crystal, symmetry, theory, electron density-of-states effective mass [m0], Nc at 300 K [cm⁻³], energy difference between the first and second conduction bands [eV], hole mass [m0], density-of-states mass md* for holes [m0], valence-band effective DOS at 300 K [cm⁻³]
Li2ErTmS4, P2/m, DFT (r2SCAN), 1.1, 2.8e+19, 0.01, 0.95, 2.8, 1.2e+20
trigonal AgHgAlF₆, P3̄1c, DFT (r2SCAN), 0.58, 1.1e+19, 0.97, 8.2, 25, 3.2e+21
rhombohedral Rb₃Tl₃PtO₈, R3̄m, DFT (r2SCAN), 0.52, 9.5e+18, 1.61, 2.0, 3.3, 1.5e+20
orthorhombic AgInHfS₃, Cmcm, DFT (r2SCAN), 3.0, 1.3e+20, 0.00, 0.47, 1.3, 3.7e+19